According to r2SCAN, TbDy2Pd in Pnma (remark: 4f levels left out) has a calculated Eg of 0.00 eV.

At the HSE06 level, La2ZrO5 in Pnma shows a calculated Eg of 5.21 eV.